Au3In (I4/mmm) by DFT (r2SCAN) => phonon-induced electrical resistivity parallel to the basal plane at 300 K 11.41 micro-ohm cm, 300 K lattice-scattering resistivity along c 13.37 micro-ohm cm, λ 0.639, electron MFP at 300 K 8.259 nm
La2Al2S (R-3m, no. 166), on the lattice of La2Al2Se by DFT (r2SCAN) => phonon-induced electrical resistivity parallel to the basal plane at 300 K 65.98 micro-ohm cm, 300 K lattice-scattering resistivity along c 64.69 micro-ohm cm, λ 0.405, electron MFP at 300 K 5.340 nm
ordered Ta0.5Nb1.5CN (P-6m2, no. 187) by DFT (r2SCAN) => phonon-induced electrical resistivity parallel to the basal plane at 300 K 40.92 micro-ohm cm, 300 K lattice-scattering resistivity along c 42.69 micro-ohm cm, λ 0.683, electron MFP at 300 K 3.632 nm
VNbC2 (R-3m, no. 166) by DFT (PBEsol) => phonon-induced electrical resistivity parallel to the basal plane at 300 K 30.99 micro-ohm cm, 300 K lattice-scattering resistivity along c 32.86 micro-ohm cm, λ 0.780, electron MFP at 300 K 3.247 nm
Zr3PtPd2Al3 (P-62m, no. 189) by DFT (r2SCAN) => phonon-induced electrical resistivity parallel to the basal plane at 300 K 170.0 micro-ohm cm, 300 K lattice-scattering resistivity along c 55.31 micro-ohm cm, λ 1.089, electron MFP at 300 K 2.519 nm
Pt5SnSi (P4/mmm) by DFT (PBEsol) => phonon-induced electrical resistivity parallel to the basal plane at 300 K 20.08 micro-ohm cm, 300 K lattice-scattering resistivity along c 13.17 micro-ohm cm, λ 0.110, electron MFP at 300 K 26.35 nm
VGe2 (I4/mmm) by DFT (r2SCAN) => phonon-induced electrical resistivity parallel to the basal plane at 300 K 12.60 micro-ohm cm, 300 K lattice-scattering resistivity along c 17.85 micro-ohm cm, λ 0.256, electron MFP at 300 K 9.514 nm
Zr2AgAl2 (P4/mbm) by DFT (r2SCAN) => phonon-induced electrical resistivity parallel to the basal plane at 300 K 65.36 micro-ohm cm, 300 K lattice-scattering resistivity along c 31.82 micro-ohm cm, λ 0.276, electron MFP at 300 K 7.027 nm